Simulation summary

r2SCAN+rVV10 gives RbSr2Co5Ge5 (P4/nmm) a formation energy of -0.3 eV/atom.
r2SCAN gives GdHf16V(CN2)9N18 (Cm) a formation energy of -1.3 eV/atom.
HSE06 gives ThB2O5 (P2_1/c) a formation energy of -3.1 eV/atom.
HSE06+D3 predicts that MgCdGe2N4 (P2_1) has a formation energy of -0.4 eV/atom.
r2SCAN predicts that LiHf2ZrRu2Ir3Al2Si (P3m1) has a formation energy of -1.0 eV/atom.
r2SCAN predicts that Ni9Al4Si12 (F-43m) has a formation energy of -0.4 eV/atom.
r2SCAN gives LiBC (I41md) a formation energy of 0.0 eV/atom.
r2SCAN+rVV10 predicts that NaGeN (P6_3mc) has a formation energy of -0.2 eV/atom.
r2SCAN+rVV10 predicts that CsBa3(CN2)(N3)F4 (P-42m) has a formation energy of -2.1 eV/atom.
vdW-DF3-opt2 gives Ba8Zr3TiSe2S14 (C2/m) a formation energy of -2.0 eV/atom.
r2SCAN gives PtGe2 (platinum digermanide) (Pnnm) a formation energy of -0.3 eV/atom.
r2SCAN predicts that FeCo2Pt (P4/mmm) has a formation energy of -0.2 eV/atom.